Computed values

r2SCAN+U gives rhombohedral B2NiO6Si (R-3) (remark: the magnetic order is undecided) a net magnetic moment of 0.20 μB per atom. r²SCAN gives orthorhombic HMn2S (Cmcm) (remark: the magnetic order is undecided) a net magnetic moment of 0.00 μB per atom. r2SCAN+rVV10 predicts that cubic lead polonide (Fm-3m) has a net magnetic moment of 0.00 μB per atom. r²SCAN gives Sr4V3C3Cl4F4 (Cmcm) a net magnetic moment of 0.00 μB per atom. r²SCAN predicts that orthorhombic indium(III) bromide (Fddd) has a net magnetic moment of 0.00 μB per atom. r²SCAN gives NiSi (Pmmn) a net magnetic moment of 0.00 μB per atom. r2SCAN0 gives orthorhombic calcium tungstate (Cmcm) a net magnetic moment of 0.00 μB per atom. r²SCAN predicts that hexagonal B8Ca3NO15Y (P6_3) has a net magnetic moment of 0.00 μB per atom. PBEsol predicts that Ho5In3Al (P63/mcm) (remark: 4f moments left out) has a net magnetic moment of 0.00 μB per atom. r²SCAN predicts that cubic CLu (Fm-3m) has a net magnetic moment of 0.00 μB per atom. r²SCAN predicts that tetragonal AlCsGeSn4 (I-4m2) has a net magnetic moment of 0.00 μB per atom. HSE06 gives cubic MoRu2Zn (Fm-3m) a net magnetic moment of 0.00 μB per atom. r2SCAN+rVV10 predicts that orthorhombic ErF7RbSb (Cmcm) (remark: 4f moments left out) has a net magnetic moment of 0.00 μB per atom. r²SCAN gives trigonal AlGa2Pt2 (P-3m1) a net magnetic moment of 0.00 μB per atom. r²SCAN gives orthorhombic CuHfInS3 (Cmcm) a net magnetic moment of 0.00 μB per atom. r²SCAN predicts that monoclinic HfN4TiZn2 (Cc) has a net magnetic moment of 0.00 μB per atom. r²SCAN predicts that tetragonal N2SrTi (P4/nmm) has a net magnetic moment of 0.00 μB per atom. r2SCAN+U gives rhombohedral Cu3Li3Mg15Ni16O38Ta (R3) a net magnetic moment of 0.01 μB per atom. r²SCAN gives Ba4Ca2NdAgHf8O24 (Pm) (remark: 4f moments left out) a net magnetic moment of 0.00 μB per atom. r²SCAN predicts that hexagonal MoP2Ru (P6_3/mmc) has a net magnetic moment of 0.00 μB per atom. PBEsol gives cubic dicobalt phosphide (Fm-3m) a net magnetic moment of 0.00 μB per atom. r²SCAN gives TaV2P (Cmcm) a net magnetic moment of 0.00 μB per atom. r2SCANh predicts that orthorhombic P2SeSi2 (Imm2) has a net magnetic moment of 0.00 μB per atom. r2SCAN+rVV10 predicts that MgP8Te (P21/m) has a net magnetic moment of 0.00 μB per atom. r²SCAN predicts that Sc7Ni2Ga (P42/nmc) has a net magnetic moment of 0.00 μB per atom. r2SCAN+rVV10 predicts that Sn4Se3S (Pm) has a net magnetic moment of 0.00 μB per atom. r²SCAN predicts that orthorhombic BeLi6O4 (Pmmn) has a net magnetic moment of 0.00 μB per atom. vdW-DF-cx gives monoclinic HfSSe2 (P2_1/m) a net magnetic moment of 0.00 μB per atom. r²SCAN predicts that rhombohedral Cu4SiZn3 (R-3m) has a net magnetic moment of 0.00 μB per atom. r²SCAN gives orthorhombic Ca2MgPd2 (Immm) a net magnetic moment of 0.00 μB per atom. r²SCAN predicts that monoclinic NdO4Y (Cm) (remark: 4f moments left out) has a net magnetic moment of 0.00 μB per atom. r²SCAN predicts that Cu2Te (Fm-3m) has a net magnetic moment of 0.00 μB per atom.